MgCoB (#62)
functional: DFT (r2SCAN)
solar absorptance α$_s$ (flat surface): 48 %
LSPR quality factor −ε′/ε″ (λ = 250 nm): 0.44
optical reflectance for 250 nm light: 50 %
visible light transmission (VLT) at 10 nm film thickness: 27 %
reflectivity difference ΔR between polarisations at λ = 250 nm: 10 points
intermediate-to-maximum principal plasma frequency ratio: 0.85